DFT results

| Compound | Symmetry | System | Method | Remark | Result |
|---|---|---|---|---|---|
| PdAu3Al | C2/m | - | PBEsol | - | density of states within about 0.2 eV of the Fermi level 0.289 states/eV per atom; shear modulus (Hill average) 34.64 GPa; Young's modulus (Hill average) 96.98 GPa; Poisson's ratio (Hill average) 0.400; longitudinal speed of sound in a polycrystal 3.715 km/s; transverse speed of sound in a polycrystal 1.518 km/s |
| cubic Ti3TlC | Pm-3m | - | MACE-MPA-0 (machine-learned potential) | - | longitudinal speed of sound in a polycrystal 5.454 km/s; transverse speed of sound in a polycrystal 3.166 km/s; elastic Debye temperature 422.6 K |
| Ag2GeSTe2 | Cmc21 | (100) surface, 19.5 Å film | HSEsol | doubtful: it includes the strain energy of another functional's geometry | surface energy 0.1 J/m2 |
| hexagonal NbC | P63/mmc | - | HSE06 | - | density of states within about 0.4 eV of the Fermi level 0.320 states/eV per atom |